At the r2SCAN+rVV10 level, a freestanding (101)-oriented HfO2 thin film 8 cation layers thick, cut from the ferroelectric orthorhombic Pca2_1 phase (c-axis polarization, substitution of 2 F for one O on both sides of the slab (3 per side, cell area 36 Å²)) (remark: not checked against measurements; includes the effect of the field from its faces' net charge; it may have no barrier to the lower form; only metastable) shows an excess stress per face along the cell's 5.01 Å edge (positive if tensile) of 0.90 N/m, an excess stress per face perpendicular to the cell's 5.01 Å edge (positive if tensile) of 0.79 N/m and a magnitude of the shear excess stress per face along the cell's 5.01 Å edge of 1.54 N/m.